DFT results

When Au2CuBiO4 in P1 is calculated with PBEsol (remark: doubtful: the gap is so narrow that the bands may be crossed or inverted), the theoretical direct gap Eg,dir is 0.369 eV.